Calculated properties

Formula; Space group; Theory; Formation energy from the elements [eV per atom]
Be₂PtPd; P4/mmm; r²SCAN; -0.7
Cd₅OS₄; I4̄m2; r²SCAN+rVV10; -0.8
Al₄Ir₈HfSc₃; Pm3̄m; r²SCAN; -1.1
Ag₃NSeO₃; R3c; HSE06; 0.0